Simulation summary

| Crystal | Space group | System | Functional | Remark | Result |
|---|---|---|---|---|---|
| Sb_Ge substitutional impurity in free-standing monolayer GeS with a puckered honeycomb lattice | - | - | dielectric-dependent range-separated hybrid r2SCAN | the defect holds the carrier little better than the perfect sheet does; an unsure charge correction; such values missed their lab check | (-1/-2) level relative to the valence band maximum 3.62 eV; (-1/-2) level's depth below the conduction band minimum -0.16 eV; ε(-1/-2) − E_vac -2.52 eV |
| β-Ga2O3 | C2/m | Bi on Ga's site, in its lowest form at each charge | r2SCAN | not checked against measurements | (+1/0) level relative to the valence band maximum 1.30 eV; shift per unit pressure of the (+1/0) defect level measured from the valence band edge, ET − EV 21 meV/GPa; pressure coefficient of the energy separation from the (+1/0) level up to the CBM 24 meV/GPa |
| β-Si₃N₄ | - | Fe dopant on a Si site | DD-RSH-CAM | not converged with the cell's size; less sure for a partly filled d or f shell; a charge may not be stable; the carriers may be the host's own; this method missed its lab check | (+2/+1) level relative to the valence band maximum 0.17 eV; (+2/+1) level's depth below the conduction band minimum 6.71 eV |
| Cl on Se's site beside Cl on Se's site in the same plane in free-standing monolayer 2H-WSe2 | - | - | r2SCAN+rVV10 + spin-orbit coupling | such values missed their lab check | (+2/+1) level relative to the valence band maximum -0.09 eV; (+2/+1) level's depth below the conduction band minimum 1.50 eV; ε(+2/+1) − E_vac -5.18 eV; (+1/0) level relative to the valence band maximum 0.65 eV; (+1/0) level's depth below the conduction band minimum 0.77 eV; ε(+1/0) − E_vac -4.44 eV |
| β-SiC | - | interstitial Pt | r2SCAN with HSE06 band edges | a lower state may be missing; spin-orbit coupling matters here, and is left out; less sure for a partly filled d or f shell | (+2/+1) level relative to the valence band maximum 0.92 eV; (+2/+1) level's depth below the conduction band minimum 1.30 eV; (+1/0) level relative to the valence band maximum 1.35 eV; (+1/0) level's depth below the conduction band minimum 0.88 eV |
| monoclinic HfO2 | P21/c | Ni on Hf's site, net spin 2 μB at charge -2 and 1 μB at charge -3 | DD-r2SCAN | - | (-2/-3) level relative to the valence band maximum 6.24 eV; (-2/-3) level's depth below the conduction band minimum 0.34 eV |
| S-substitutional Ge in freestanding ML 2H-MoS₂ | - | - | r2SCAN+rVV10 + spin-orbit coupling | such values missed their lab check | (-1/-2) level relative to the valence band maximum 2.05 eV; (-1/-2) level's depth below the conduction band minimum -0.32 eV; ε(-1/-2) − E_vac -4.07 eV |
| InGaZnO₄ | P2/m | Pt dopant on a Ga site, cation-ordered cell, M = 0 μB at charge +1, M = 1 μB at charge 0 | r2SCAN | this method missed its lab check | (+1/0) level relative to the valence band maximum 0.54 eV; (+1/0) level's depth below the conduction band minimum 1.25 eV |